| compound | symmetry | system | theory | remark | computed minimum direct band gap [eV] |
|---|---|---|---|---|---|
| GaIn₃N₂As₂(010) slab | Cm | film thickness 5.7 Å | r2SCAN | - | 1.008 |
| KCNS(010) slab | Pbcm | film thickness 13.1 Å | HSE06@PBE | - | 5.375 |
| HgLiCsF₆(112̄0) slab | P312 | film thickness 5.5 Å | LDA | doubtful: the cells may differ in a second way, such as a distortion that only some of them made, so their differences needn't come from the stated change | 0.609 |
| ZrIn₂I₆ | R3̄ | free-standing 2D crystal, 1-layer slab | LDA | - | 1.373 |